ωB97M-V/SMD//B3LYP-D4 with 12 explicit outer waters predicts that [Ta(C$_4$H$_3$O$_6$)(OH)$_4$]²⁻ in aqueous solution (octahedral, singlet, ligand bound by 1 alcohol O and 1 carboxyl O, protonated at alcohol O; ligand, in any protonation state: L-tartrate) has a total intrinsic atomic orbital charge on the outer waters of -0.44 e.

r2SCAN with semicore states gives a Ga atom (bonded to 4 O at 1.80 to 1.88 Å) in amorphous Ga-Zn oxide (Ga:Zn = 5:1) (defect-free, quenched sample 5) (remark: such values missed their lab check; a learned potential made the glass) a quadrupole coupling C_Q of ⁷¹Ga of 28.4 MHz.

PBE0-D3(BJ)//ωB97X-D3(BJ) gives the product complex of the gas-phase protolysis Rh(hfac)(CO)2 + H2O2 → Rh(OOH)(CO)2 + Hhfac (singlet; Hhfac: hexafluoroacetylacetone (enol), hfac: hexafluoroacetylacetonate) (remark: not checked against measurements) an enthalpy at 298 K relative to the separated reactants of 57.2 kJ/mol.

rev-vdW-DF2 gives a 5-atom Ag cluster on the bare, p(2×2)-reconstructed Ge(100) surface with buckled dimers (best structure from the search, no reaction with the substrate) (remark: the same calculation in r2SCAN+rVV10 missed its lab check; may include a change of the surface itself) a binding energy per atom against isolated adatoms (positive if bound) of 0.24 eV.

DFT (PBEsol) gives the band of the O-H stretch of hydrogen-bonded OH bonded to Si (the lower in wavenumber of 2 such; one mode per cell) at the reacting site before the step O-H* + SiMe3(NC4H8) → O-SiMe2(NC4H8)* + CH4 on amorphous SiO$_2$ with a surface OH density of 4.1 nm⁻² (slab model with a cell area of 1.5 nm²) (remark: not checked against measurements; one small patch, and a learned potential made the glass) an infrared intensity (per cell, field normal to the surface) of 21 km/mol.

r2SCAN+rVV10 predicts that a gain peak (mostly the Ge-H stretch of GeH bonded to three Si) in the infrared difference spectrum (after less before, reacting groups only, field normal to the surface, 20 cm-1 line width) of the step O-H* + HfCl4 → O-HfCl3* + HCl on Si$_{0.5}$Ge$_{0.5}$(100) with OH on the Si atom and H on the Ge atom of every dimer, alternating sides along the row (slab model with a cell area of 1.2 nm²) (remark: one random arrangement of the alloy; the product may have lower forms) has a harmonic wavenumber of 2081 cm-1.

DFT (r2SCAN) predicts that Ti-doped Σ9 (114)[1$\bar{1}$0] symmetric tilt grain boundary in bcc W (preferred segregation site, areal solute density 1/0.85 nm⁻²) has a shortest Ti-W distance from the solute of 2.72 Å, a Bader charge of the Ti solute of 1.39 e, a Hirshfeld magnetic moment of the Ti solute of 0.00 μB and a Voronoi volume of the Ti solute of 20.3 Å³.

hybrid DFT (HSE06) predicts that Ga on Al's site next to S on N's site in wurtzite AlN (P63mc) (charge 0, spin 1/2, about Cs symmetry, nucleus: Ga with 3 N at 1.96 to 1.97 Å, 1 S at 2.36 Å and 1 Al at 2.63 Å, part of the defect and with the most spin) has a quadrupole coupling eQVzz/h of ⁶⁹Ga of 9.96 MHz, a field-gradient asymmetry η of 0.75, a net spin on the atom (in its Voronoi cell) of 0.296 electrons, a net s spin on the atom (in its PAW sphere) of 0.070 electrons, a net p spin on the atom (in its PAW sphere) of 0.103 electrons and a net d spin on the atom (in its PAW sphere) of 0.028 electrons.

RPBE//r2SCAN+rVV10 predicts that the ligand transfer F* + In(CH3)3 → CH3* + InF(CH3)2, which hands CH3 to a top Al atom (originally bonded to 4 F and 2 O) on amorphous AlOF model (in-plane supercell area: 1.39 nm2) (remark: not checked against measurements; one site of one small amorphous model; the starting site has a lower form) has an energy of the most strongly bound state found (relative to the separated reactants) of -1.01 eV and a reaction energy (from the most strongly bound state found to the separated products) of 2.18 eV.

optB88-vdW on rev-vdW-DF2 geometries gives an ordered monolayer of the phosphonic acid C6H2F5O3P (R-PO(OH)2 → RPO3H* + ½ H2, R = pentafluorophenyl) on clean Rh(111) (3.22 molecules/nm², 2 per cell) (remark: not checked against measurements) a reaction energy per molecule (from the uncoated surface and the gas, negative if favourable) of -2.09 eV.

r2SCAN+rVV10 gives a substitutional tin impurity at the sulfur site in stibnite antimony(III) sulfide (Wyckoff position 4c, coordinated by 3 Sb at an average distance of 2.75 Å) a Bader charge of the Sn atom (defect charge +6) of 1.05 e, a Bader charge of the Sn atom (defect charge +4) of 1.01 e, a Bader charge of the Sn atom (defect charge +2) of 0.78 e, a Bader charge of the Sn atom (defect charge 0) of 0.46 e and a Bader charge of the Sn atom (defect charge -2) of 0.03 e.

transition-state theory with Eckart tunneling on CCSD(T)//ωB97X-D3(BJ) predicts that the gas-phase abstraction B(CH3)3 + O → B(CH2)(CH3)2 + OH (remark: this method's rates of abstraction were about tenfold off measurements) has a log10 of the rate constant in cm³ molecule⁻¹ s⁻¹ (100 °C, high-pressure limit) of -15.2, a log10 of the rate constant in cm³ molecule⁻¹ s⁻¹ (200 °C, high-pressure limit) of -14.5, a log10 of the rate constant in cm³ molecule⁻¹ s⁻¹ (300 °C, high-pressure limit) of -13.9 and a log10 of the rate constant in cm³ molecule⁻¹ s⁻¹ (400 °C, high-pressure limit) of -13.5.